First-principles data

- F-covered Si(100) at 16.9 F atoms/nm², starting from the clean p(2×2) buckled-dimer surface, removal of one surface atom as SiF2(g), 1.18 nm² supercell: r2SCAN+rVV10 (remark: not checked against measurements; a rebuilt layer, which a real surface needn't reach; an upper bound) removal energy (at the easiest site found, with any ligands taken from the surface) 2.16 eV